Simulation summary

According to BEEF-vdW on rev-vdW-DF2 geometries, an ordered monolayer of the phosphonic acid C4H11O3P (R-PO(OH)2 → RPO3H* + H*, R = butyl, H* on a surface anion) on adsorbate-free GaN(10-10) (3.04 × 10¹⁴ molecules/cm², 1 per cell) (remark: this kind of calculation missed its lab check; such changes were mostly too negative; protons moved, so the layer isn't quite the equation's product) has a ΔWF upon coating (vacuum-level offset, band bending not included) of 0.62 eV.
According to TASK, a single O vacancy in the near-interface region of an amorphous Al2O3/(-201)-oriented β-Ga2O3 structure (1.1 Å from interface 1 in a-Al2O3, coordinated by 3 Al) (remark: one site in one model; not converged with the cell's size; a lower structure may be missing; the same calculation in HSE06 missed its lab check) has an effective electron correlation energy, U_eff, of the defect in charge state +1 of -0.56 eV.
According to r²SCAN+rVV10, Ge(111)-H surface (one H on each top Ge atom) at an adsorbed HF coverage of 0.8 per nm² (1.25 nm² supercell) (remark: a rebuilt layer, which a real surface needn't reach; from a provisional projection) has an average H–Ge ICOHP of added H bonded to 1 Ge of -5.87 eV and a mean ICOBI per H–Ge bond, added H with 1 Ge neighbours of 0.86.
At the rev-vdW-DF2 level, the reaction Ti(N(CH3)2)2Cl2* + H* → Ti(N(CH3)2)2Cl* + HCl* on Si-terminated C54-TiSi2(111) precovered with 13.9 H per nm² (supercell area of 1.36 nm²) (remark: this method missed its lab check on clean surfaces' barriers; the barrier may be too high, as the path starts above the reactants' lowest state; the surface itself rearranges; the layer rearranges into a higher form than its reference, and a lower one may exist; may include a further rebuilding of the surface; it binds differently on the clean surface) shows a transition-state energy relative to that on the clean surface, both referenced to the gas phase of 1.52 eV.
According to DFT (r2SCAN), an O atom (bonded to 1 In and 2 Ga; 2.73 Å from the defect) at interstitial H (charge -1; as H on metal; nearest metals Zn at 1.6 Å, Ga at 1.8 Å, Ga at 2.6 Å, Ga at 3.2 Å and In at 3.2 Å) in In-Ga-Zn oxide (amorphous, 1:2:1 metal atomic ratio) (remark: not checked against measurements; a learned potential made the glass; usually not the lowest form at this charge; includes a lasting rearrangement of the glass; without the cell's charged background, about 0.2 eV higher per unit of positive charge; with the core hole its sign may differ) has an O 1s BE shift (initial state only) vs. mean O BE of the defect-free film of 0.01 eV and an O 1s binding energy shift without final-state effects, relative to the same atom in the absence of the defect of 0.09 eV.
According to r²SCAN with half a core hole, an O atom (neighbours Ga at 1.86 Å (which has 6 O), Ga at 1.96 Å (6 O), In at 2.10 Å (6 O), Ga at 2.16 Å (5 O)) in amorphous InGaO_x (In/Ga = 1/2) (defect-free quenched configuration #1, spectral broadening 1 eV, measured ZnO peak used as the energy calibration standard) (remark: such values missed their lab check; a learned potential made the glass) has an O K-edge onset energy (σ = 0.25 Mb) of 532.36 eV, an O K-edge XAS centroid (528–548 eV) of 539.91 eV, a position of the 1st of 3 absorption peaks at the O K edge of 535.8 eV, a hν at the 2nd of 3 O K-edge absorption maxima of 541.1 eV and a photon energy at the 3rd of 3 O K-edge absorption maxima of 543.7 eV.
At the B3LYP-D4/C-PCM level, the third transition state in the aqueous cleavage of the Ge-Ge bond of Ge(OGeH3)2(GeH3)-GeH3 (a cluster model of germanium under its native oxide) by OH⁻ (3 further explicit waters, etchant at 1 mol/L, associative path; at this point: H transfer) shows a r(Ge–Ge_leaving) of 4.109 Å and an imaginary-mode frequency νi (magnitude) of 1394 1/cm.
At the r²SCAN ΔSCF on r²SCAN+rVV10 geometries level, a surface Ti atom (bonded to 5 O, and to Cl of the adsorbate; 0.8 Å below the adsorbate-free surface's top heavy atom) beside intact adsorbed HCl on pristine (101) facet of anatase TiO2 (surface coverage 0.86 nm⁻²) (remark: its lab check passed, but had no case like this; less sure for a transition metal in a compound) shows a titanium 2p3/2 core-electron binding energy shift (ΔCEBE) from the same level in the substrate of -0.04 eV, a ΔBE_initial(Ti 2p3/2) vs. substrate peak of -0.25 eV and a Ti 2p3/2 XPS shift due to final-state effects, measured from the substrate's own peak of 0.21 eV.
According to ωB97M-V/SMD//B3LYP-D4, the aqueous cleavage of the Al-N bond of AlCl2(H2O)-NHAl(OH)2(H2O) (a cluster model of AlN) by H2O2 (keeping its O-O bond) (alternative path (not the lowest found) with the incoming ligand adding to the metal first, 3 extra explicit waters, 1 M etchant) (remark: this method missed its lab check; the metal has fewer neighbors than in many solids, so may react far more easily than its film; the metal may hold too few waters; ωB97M-V's barriers on metals are below measured ones; forms with a further bridge, which can be much lower, were left out) has an effective activation Gibbs energy at 25 °C (maximum rise above the lowest preceding minimum, reactants included) of 82.3 kJ/mol.
At the HSE06 (partly with r²SCAN force constants) + T-matrix and Boltzmann transport level, C_O in zincite (ZnO) (q = +4, C relaxed off-site to a vacancy–interstitial-like geometry, no electron–phonon scattering, defect density 1e20 cm⁻³, isotropic average) (remark: the same calculation in r2SCAN missed its lab check on dopants that give free carriers; the defect's scattering is probably a little low; from a small supercell, whose images affect the defect strongly; rough, as an atom is too loosely held to be harmonic; the force constants are rough) shows a suppression of the phonon thermal conductivity at room temperature of 69 % and an added lattice thermal resistivity Δ(1/κL) at room temperature of 42 m K/kW.
According to r²SCAN+rVV10, a lone Cr ad-atom on Mg(0001) has a minimum adatom–Mg distance at the TS of the lowest-barrier hop of 2.79 Å, a height h at the TS of the most favorable hop, above the top atom of the clean surface of 1.99 Å and an adatom spin moment magnitude (Hirshfeld) at the lowest-barrier hopping saddle point of 4.86 μ_B.
At the RPBE//rev-vdW-DF2 level, the reaction Co(CO)4* → Co(CO)3* + CO* on Al/Co-terminated CoAl(110) precovered with 4.4 CH3 per nm² (0.91 nm² cell) (remark: the layer rearranges into a higher form than its reference, and a lower one may exist; no saddle, and the path may rise further) shows a highest energy on the proposed pathway, relative to the vapour-phase reactant of -1.66 eV.
At the HSE06 on r²SCAN geometries level, an O atom (neighbours Ga at 1.94 Å (which has 5 O), Zn at 2.14 Å (5 O), In at 2.17 Å (5 O), In at 2.49 Å (3 O); 3.24 Å from the defect) at an O vacancy with one H 2.7 Å away (charge 0; as H on metal; the missing O was bonded to 1 In, 1 Ga and 1 Zn; the metals nearest to the vacant site are In at 2.0 Å, Zn at 2.1 Å, Zn at 2.3 Å, Zn at 3.1 Å and In at 3.2 Å) in a-InGaZnO4 (remark: not checked against measurements; a learned potential made the glass; the structure isn't a minimum in HSE06; it may ionize in a larger cell; this form is never the stable one in HSE06) shows a one-third of the trace of the ¹⁷O hyperfine tensor of -42.3 MHz, a smallest-magnitude principal value of the ¹⁷O hyperfine tensor of -35.5 MHz, a ¹⁷O HFC tensor principal value of intermediate magnitude of -35.7 MHz and a ¹⁷O hyperfine principal value (largest in magnitude) of -55.5 MHz.
According to HISS, a regular Si-O bond near the interface of HfO2/SiO2 on Si0.75Ge0.25(001) strained to Si (1.7 Å into the amorphous SiO2 from interface 1, the upper (001) face of Si0.75Ge0.25 against SiO2, total charge 0, reaction: among the atoms of Si-O + H2, a step that breaks Hf-H and H-H and forms O-H and Si-H) (remark: one path at one site in one model; a more direct path may be much lower; not checked against measurements) has a forward reaction barrier of 3.09 eV and a reverse barrier of 1.07 eV.
At the rev-vdW-DF2 level, the reaction Ni(tmeda)Cl2(g) + H2O(g) → Ni(s) + tmeda(g) + 1/2 O2(g) + 2 HCl(g) (tmeda: tetramethylethylenediamine) (remark: this method missed its lab check, putting depositions too far uphill) shows an electronic reaction energy ΔEr of 3.07 eV, a Gibbs free energy of reaction at 200 °C and 1 bar partial pressure of each gas of 1.64 eV, a Gibbs free energy of reaction at 300 °C and 1 bar partial pressure of each gas of 1.41 eV and a Gibbs free energy of reaction at 400 °C and 1 bar partial pressure of each gas of 1.17 eV.
At the DFT-PBEsol level, the band of the Si-O stretch of OH bonded to Si (the lower in wavenumber of 2 such; one mode per cell) on α-quartz SiO2(0001) with a geminal silanol density of 9.7 nm⁻² (1.4 nm² surface cell) (remark: not checked against measurements; less sure, as it couples to atoms that were held; rough, from few k-points) shows an in-plane IR intensity per cell (x + y) of 1200 km/mol.
According to LAK + Landauer transport, the Σ3 (111) symmetric tilt grain boundary about the [1-10] axis in CsCl-type NiAl, with Ta substituting for Ni (GB solute coverage = 7.04 atoms nm⁻²) (remark: the same calculation in r2SCAN missed its lab check on pure metals' clean boundaries; the solute changed the boundary's structure; may not be converged) has an increase in resistance-area product over the clean boundary of 1.3 fΩ m², a specific resistance (resistance × area) of 2.02 fΩ m², a mean reflection coefficient for electrons of 68.5 % and a Landauer–Büttiker conductance per unit area of 0.3389 ×10¹⁵ S/m².
According to LAK with a full core hole on r²SCAN geometries, an O atom (neighbours Ga at 1.80 Å (which has 4 O), Zn at 2.03 Å (4 O), Zn at 2.06 Å (5 O), Zn at 2.14 Å (4 O)) in amorphous Ga-Zn oxide (Ga:Zn = 2:1) (defect-free, quenched sample 2, 1 eV broadening, energy scale calibrated to ZnO's measured peak) (remark: such values missed their lab check; a learned potential made the glass) has an O K-edge onset energy (σ = 0.25 Mb) of 531.78 eV, an O K-edge XAS centroid (528–548 eV) of 538.46 eV, a position of the 1st of 3 absorption peaks at the O K edge of 535.5 eV, a hν at the 2nd of 3 O K-edge absorption maxima of 537.8 eV and a photon energy at the 3rd of 3 O K-edge absorption maxima of 546.5 eV.
According to HSEsol, the Zn_Al–Zn_Al complex in corundum (Al2O3) (energetically preferred configuration in each charge state) (remark: the spin is unsure; its two charges lie on unlike sites or axes; not checked against measurements) has a (+/0) donor level above the valence band of 0.61 eV, a pressure derivative of the (+1/0) level position above the valence-band maximum of 6 meV/GPa and a linear pressure coefficient of E_CBM − ε(+1/0) of 44 meV/GPa.
At the PBEsol ΔSCF on r²SCAN+rVV10 geometries level, a C atom (in CO; bonded to O, and to Ir of the surface) of the adsorbed product of the step Ni(CO)4 → Ni(CO)3* + CO* on bare Ir(111) surface (surface coverage 0.98 nm⁻²) (remark: not checked against measurements; the product may have lower forms) shows a C 1s BE shift (adsorbate-free surface WF added, ref. C bound to O and Ni in Ni(CO)4 gas) of -2.24 eV.
At the r²SCAN+rVV10 level, an Al atom (in CH3Al; bonded to C, and to 3 Co of the surface) of reacted AlHMe2 (split into CH3Al (on Co), H (on Co) and CH3 (on Co)) on bare Co(0001) surface (surface coverage 1.19 nm⁻²) (remark: other products may be lower) shows a bonded Al–C distance of 1.94 Å, a minimum Al–Co bond distance to the substrate of 2.40 Å, a max. Al-Co bond length (adsorbate-substrate) of 2.43 Å and a vertical position with respect to the top non-H surface atom prior to adsorption of 1.9 Å.
At the DFT (r2SCAN) level, the Zn_Si–Cu_i complex in diamond cubic Si (total spin moment of 1 μB in the 0 charge state and 0 μB in the -1 charge state) (remark: such barriers missed their lab check, and real ones can be far lower) shows a Marcus-theory energy barrier to electron capture, initial charge 0 of 1.59 eV.
At the r²SCAN with semicore states level, an O atom (bonded to 1 In, 1 Ga and 1 Zn at 1.85 to 2.16 Å) in In-Ga-Zn oxide (amorphous, 2:1:3 metal atomic ratio) (defect-free, melt-quenched sample 5) (remark: such values missed their lab check; a learned potential made the glass) shows a ¹⁷O quadrupole coupling constant (C_Q) of 5.07 MHz.
According to DD-r²SCAN, N_i in monoclinic ZrO2 (total spin moment of 0 μB in the +3 charge state and 1 μB in the +2 charge state) has a ΔQ in the one-dimensional configuration coordinate diagram (+3/+2) of 2.05 amu^½ Å and a ΔR_max between charge states +3 and +2 of 0.15 Å.
At the DFT-PBEsol level, wurtzite AlN containing 8.33 at.% yttrium relative to total cations ((0001) layer, +1% biaxial strain, one quasi-random Al44Y4N48 structure, lowest polarization-inversion path found with no constraint on the path, 48 formula units) (remark: not checked against measurements) shows an activation barrier for ferroelectric switching of 67.2 meV per formula unit.
According to PBEsol + Landauer transport, Sn at the Σ3 (112)[1-10] symmetric tilt grain boundary (coherent twin) in bcc W (substituting for W, 1.36 solute atoms per nm²) (remark: the same calculation in r2SCAN missed its lab check on pure metals' clean boundaries; the functionals differ widely on the added resistance; may not be converged) has an increase in resistance-area product over the clean boundary of 0.204 fΩ m², a specific resistance (resistance × area) of 1.17 fΩ m², a mean reflection coefficient for electrons of 51.8 % and a Landauer–Büttiker conductance per unit area of 0.4440 ×10¹⁵ S/m².
At the optB88-vdW//rev-vdW-DF2 level, the decomposition of SiH2I2* to SiHI2* + H* over silicon-terminated TaSi2(10-12) with preadsorbed iodine (6.5 atoms/nm²) (supercell area of 1.53 nm²) (remark: the same calculation in rev-vdW-DF2 missed its lab check on clean surfaces' barriers; the barrier may be far too high, as the path may not begin at the reactant's lowest pose; the surface itself rearranges; the search may have missed a lower arrangement of the layer; a lower path, on which other bonds change too, may exist; it binds differently on the clean surface; the clean surface's value is doubtful) shows a transition-state energy relative to that on the clean surface, both referenced to the gas phase of 2.72 eV.
At the hybrid DFT (HSE06) level, Mo_Si in 3C-SiC (3C polytype, charge +1, spin 1/2, about D2d symmetry, nucleus: Si with 4 C at 1.87 to 1.90 Å, 3.13 Å from the atom with the most spin, mean of 8 alike) (remark: the isotropic part lacks core polarization) shows an eigenvalue of A(²⁹Si) closest to zero of -34.2 MHz, a ²⁹Si principal hyperfine coupling constant (intermediate in magnitude) of -34.5 MHz and a largest-magnitude principal value of the ²⁹Si hyperfine tensor of -42.6 MHz.
At the RPBE//rev-vdW-DF2 level, the reaction CH3OH* → CH3* + OH* on Mo(321) precovered with 1.8 acac per nm² (1.67 nm² cell, acac: acetylacetonate) (remark: the layer has a lower arrangement that the search missed; the program warned about an electronic state; any barrier to entering the layer is left out) shows a transition-state energy referenced to the vapour-phase reactant of 0.41 eV.
At the RPBE on r²SCAN geometries level, vacancy-mediated cadmium diffusion in RhAl [#221] (on the Al sublattice, in a pair with one Al vacancy) (remark: not checked against measurements) shows a solute–vacancy binding energy (positive = attractive) of -0.03 eV.
At the hybrid DFT (HSE06) level, C on Si's site next to Ti on Si's site in beta-Si3N4 [P63/m] (charge -1, spin 1/2, about Cs symmetry, nucleus: Ti with 5 N at 1.93 to 2.42 Å, part of the defect and with the most spin) (remark: transition-metal guests' couplings missed their lab check; much of the isotropic part may be the PAW potential's error; the orbital term is left out, and may be large) shows a ⁴⁷Ti isotropic hyperfine coupling constant of 38.3 MHz.
At the DFT (r2SCAN) level, P_O in monoclinic Ga2O3 (O site surrounded by 4 Ga atoms averaging 2.01 Å away, m_tot(q = +4) = 1 μB, m_tot(q = +3) = 0 μB) (remark: it has rearranged away from the named sites; one charge is never the lowest (negative U); the same atoms are lower as another defect; an unsure charge correction; the host also self-traps holes; such energies were too low in their lab check) shows a vertical photoionization energy for hole emission from charge state +4 of 2.52 eV.